DFT results

We ran DFT (PBEsol) on La₂Ni₂GeSi (space group P-6m2) and found that its formation energy from the elements is -0.72 eV atom⁻¹.
When the titanium ruthenium silicide TiRu₅Si₄ (space group P4/mmm) is calculated with DFT-LDA (remark: doubtful: it includes the strain energy of another functional's geometry), the formation energy from the elements is -0.71 eV atom⁻¹.
When the niobium gallium fluoride NbGaF₆ (space group P312) is calculated with r2SCAN meta-GGA (remark: doubtful: it relaxed to a cell whose proportions differ from the given one's by over 8%), the formation energy from the elements is -2.94 eV atom⁻¹.
When Zr2OS (space group P63/mmc) is calculated with MACE-MPA-0 (machine-learned potential), the formation energy from the elements is -1.90 eV atom⁻¹.